Computed values

According to r²SCANh, Ca₁₅PoS₁₄ (space group Immm, No. 71) has a magnetic moment of 0.0 μ_B/atom.
At the r²SCAN+rVV10 level, CO₂ (space group Pa3̄, No. 205) shows a magnetic moment of 0.0 μ_B/atom.
According to r²SCAN, RhCdSn (space group Amm2) has a magnetic moment of 0.0 μ_B/atom.
At the SCAN level, MnThSi (space group Pnma, No. 62) shows a magnetic moment of 0.0 μ_B/atom.
At the r²SCAN+D4 level, Li2VO3(OH) (space group P21) shows a magnetic moment of 0.0 μ_B/atom.
According to r²SCAN, Pd₂BaSi₂ (space group P4/mmm, No. 123) has a magnetic moment of 0.0 μ_B/atom.
At the r²SCAN+rVV10 level, Cs₂GeSe₃ (space group C2/m, No. 12) shows a magnetic moment of 0.0 μ_B/atom.
According to PBE0, GdY₂Sc₂ZrO₁₂ (space group Cm, No. 8) has a magnetic moment of 0.0 μ_B/atom.
At the r²SCANh level, Ga₁₆CON₁₄ (space group P4̄m2, No. 115) shows a magnetic moment of 0.0 μ_B/atom.
According to r²SCAN, Mo₂Ti₅N₇ (space group P3̄m1, No. 164) has a magnetic moment of 0.0 μ_B/atom.
According to r²SCAN, Al4SnO8 (space group C2/m) has a magnetic moment of 0.0 μ_B/atom.
According to r²SCAN, ZrTa₂B₄Bi₂ (space group Immm, No. 71) has a magnetic moment of 0.0 μ_B/atom.
At the r²SCAN level, Pt₂Cr (space group I4/mmm, No. 139) shows a magnetic moment of 0.0 μ_B/atom.
According to r²SCAN, CsRbGd2O4 (space group Pmmn) has a magnetic moment of 0.0 μ_B/atom.
At the r²SCAN level, RhRuFeGe (space group F4̄3m, No. 216) shows a magnetic moment of 1.2 μ_B/atom.
At the r²SCAN level, Cu₃AgO₄ (space group P6̄m2, No. 187) shows a magnetic moment of 0.0 μ_B/atom.
According to r²SCAN+rVV10, LaBaH₂OF (space group P4/nmm, No. 129) has a magnetic moment of 0.0 μ_B/atom.
At the r²SCAN level, Y3C4 (space group P4/mnc) shows a magnetic moment of 0.0 μ_B/atom.
At the OFR2 level, Fe3TiN4 (space group R-3m) shows a magnetic moment of 0.0 μ_B/atom.
According to r²SCAN+rVV10, MgZn3Se4 (space group I-42m) has a magnetic moment of 0.0 μ_B/atom.
At the HSE06 level, Al2Cr2V2O9 (space group P-3c1) shows a magnetic moment of 0.0 μ_B/atom.
At the r²SCAN level, Al₄MgGeN₆ (space group P2₁, No. 4) shows a magnetic moment of 0.0 μ_B/atom.
According to r²SCAN, Al₂Cu₂TeS₃ (space group C2, No. 5) has a magnetic moment of 0.0 μ_B/atom.
According to r²SCAN, CaPoO₃ (space group R3c, No. 161) has a magnetic moment of 0.0 μ_B/atom.